First-principles data

According to PET-MAD-S 1.6 (machine-learned potential), CuBa2O3 (No. 71) (-1% uniaxial strain along [001]) has a cell volume per atom of 16.9 Å3/atom. At the DFT-LDA level, YSi2 (No. 191) (+2.4% shear strain between [0001] and [1-100]) shows a mean density of states in a window of roughly ±0.2 eV centred on EF of 0.582 states/eV per atom and a ⟨vF⟩ of 6.982 10⁵ m/s.